Calculated properties

Calculations on rhombohedral Pb₃Ge₂SeTe₄ (space group R3m, #160) with r2SCAN yield a calculated E_gap of 0.6 eV. With SevenNet-0 (machine-learned potential), we obtain for cubic Al₃BN₄ (space group P-43m, #215) a ΔHf of -1.2 eV atom⁻¹. Calculations on CaMgTl2BrCl5 (space group P1) (at 4 GPa) with PBEsol (remark: without LO-TO splitting) yield a highest phonon wavenumber at q = 0 (without LO–TO splitting) of 350 cm-1. Calculations on rhombohedral ordered GeS₀.₂Se₀.₆Te₀.₂ (space group R3m, #160) with r2SCAN yield a crystal density of 5.251 g/cm3, a ⟨dNN⟩ of 2.642 Å, a lattice parameter a of 3.945 Å, a lattice constant c of 53.46 Å and an average distance from the Ge site to its 6 nearest neighbors of 2.915 Å.